Simulation summary

When Cl6 Ge1 Tl2 (Fm-3m, cubic) is calculated with perturbation theory for phonon-assisted absorption (PBEsol, moved to HSE06's band edges), the phonon-assisted optical absorption coefficient just above the band gap is 139.2 per cm and the indirect (phonon-assisted) absorption coefficient 0.2 eV above the bandgap at 10 K is 26.2 per cm.